PBE+D3(BJ) gives TlGaSeTe in R3m a formation energy per atom of -0.2 eV per atom.
DFT (PBEsol) gives Ta2NbCrP4 in Pmm2 (1 + 1 superlattice) (remark: doubtful: it includes the strain energy of another functional's geometry) a formation energy per atom of -0.9 eV per atom.